rev-vdW-DF2 run on bond scission of adsorbed MoOCl₄ that gives MoOCl₃* and Cl* on molybdenum (111) (remark: this method missed its lab check; it probably has a faster way to split; no saddle, as the path falls straight to the products; a reactant or product has no intact minimum; further bonds break past the saddle) finished: E_a,app along the proposed path (gas-phase reactant as reference) = -6.67 eV